1. cubic Cd4LaY [F-43m, cubic]: DFT-PBEsol (remark: without LO-TO splitting) highest zone-center phonon frequency 181 cm⁻¹
2. rhombohedral ordered Mg0.4Zn0.6S0.2Te0.8 [R3m, rhombohedral], +1% biaxial strain in the (11-20) plane: DFT-PBEsol (remark: doubtful) mean electronic relative permittivity 7.337, long-wavelength refractive index (mean over directions) 2.709
3. monoclinic InAl2NSb2 [Cm, monoclinic]: DFT-r2SCAN density 5.146 g/cm³, mean distance to the nearest neighbour 2.291 Å, lattice constant a 13.86 Å, lattice constant b 3.159 Å, lattice constant c 6.567 Å, β of the conventional cell 106.9 °
4. tetragonal SnZrSe4 [I-4, tetragonal]: DFT-PBEsol bulk modulus 13 GPa
5. AuCuIn4 [I422]: PET-OMat-S (machine-learned potential) bulk modulus 61 GPa
6. triclinic ordered Mg0.25Zn0.75GeAs2 [P1, triclinic]: DFT-r2SCAN mean electron effective mass 0.06 electron masses
7. tetragonal ordered Hf1.5Zr0.5Pd3Ag [I4mm, tetragonal]: DFT-r2SCAN formation energy -0.67 eV per atom
8. monoclinic Ba2Nb2O7 [C2/m, monoclinic]: DFT-r2SCAN shortest distance from O to its first shell of neighbours 1.828 Å, longest distance from O to its first shell of neighbours 1.935 Å